DFT results

- fluorinated monoclinic HfO2(-111) surface at a F coverage of 18.3 nm⁻², reaction Hf* + F* + SiBr4(g) → HfBr* + SiFBr3(g) at a top Hf atom (originally bonded to already come out onto the surface, 6.3 Å from its site, and has 6 F), in a rebuilt form of the surface, 1.31 nm² cell: r2SCAN+rVV10 (remark: not checked against measurements; the surface has many rebuilt forms, and lower ones may exist; the surface is metastable, as it has a lower form) energy change on ligand uptake -0.54 eV
- amorphous-phase Al2O3, θ(F) = 7.2 nm⁻², reaction Al(CH3)* + F* + Al(CH3)3(g) → Al(CH3)2* + AlF(CH3)2(g) at a top Al atom (originally bonded to 2 O and 2 F), 1.11 nm² cell: rev-vdW-DF2//r2SCAN+rVV10 (remark: not checked against measurements; a state may be metastable; one patch of a glass that a learned potential made; the surface is metastable, as it has a lower form) energy change on ligand uptake 0.18 eV